Crystal	Symmetry	Method	Largest ω$_{LO}$ among the polar modes [cm-1]
rhombohedral Ca$_2$PI	R-3m, rhombohedral	r2SCAN and r2SCAN+rVV10	339
hexagonal tungsten diselenide	P6$_3$mc, hexagonal	r2SCAN and r2SCAN+rVV10	311
orthorhombic MgVO$_3$	Cmcm, orthorhombic	r2SCAN+U and HSE06	1084
rhombohedral Zn$_3$GaRhO$_6$	R3m, rhombohedral	r2SCAN	673
CaCr2O4	Pmmn	r2SCAN+U and HSE06	717
Ba4ZrN4	P-1	r2SCAN	652
GdTa3O9	C2/m	r2SCAN and PBEsol	938
tetragonal BaSr$_2$CaSb$_2$O	I4mm, tetragonal	r2SCAN and r2SCAN+rVV10	337
ZrF4	P42/m	r2SCAN	644
trigonal FeZrSbO$_6$	P312, trigonal	r2SCAN+U and HSE06	754
rhombohedral yttrium oxyfluoride	-	r2SCAN	601
CdIn2GeN4	I-42m	r2SCAN	713